First-principles data

When an unsupported 3-cation-layer (001) slab cleaved from ferroelectric o-HfO2 (Pca21) (polar axis c, 1×2 cell, with 1 × (O²⁻ added on the positive face and O²⁻ taken off on the negative face) per 52 Å² cell) is calculated with r2SCAN+rVV10 (remark: not checked against measurements; it may have no barrier to the lower form; only metastable), the cation-plane spacing d(1–2), numbered inwards from the face at the positive end of the polarisation is 2.525 Å and the cation-plane spacing d(2–3), numbered inwards from the face at the positive end of the polarisation is 2.484 Å.
When a bilayer of GaSe-type In2SSe (S-In-In-Se from the bottom) on InSe in AbbA BccB stacking (sites lettered from the bottom, anions in capitals, strained to a common lattice) is calculated with r2SCAN+rVV10 (remark: not checked against measurements), the d_int (distance between the layers' facing atomic planes) is 3.052 Å, the electrostatic potential of the top vacuum region relative to the bottom one is 142.0 mV, the interlayer shear mode of rigid layers is 13.8 1/cm, the rigid-layer compressional mode frequency is 23.7 1/cm and the bottom-to-top interlayer electron transfer Δn is 1.05 ×10¹² cm⁻².
When gaseous CuCp(SMe2)⁻ (doublet, in loosely held pieces, anion of: (cyclopentadienyl)(dimethyl sulfide)copper) is calculated with ωB97X-D3(BJ), the shortest Cu–C interatomic distance is 2.130 Å and the R_Cu–S is 2.176 Å.
When gaseous IrI(CO)⁺ (doublet, cation of: carbonyliodoiridium) is calculated with ωB97X-D3(BJ), the Hirshfeld charge of the iridium atom is 0.48 e, the Hirshfeld charge of the iodine atom is 0.33 e, the Hirshfeld charge on the CO ligand is 0.20 e, the Hirshfeld atomic spin population of iridium is 0.70, the Hirshfeld atomic spin population of iodine is 0.32 and the Hirshfeld spin on the bound CO is -0.01.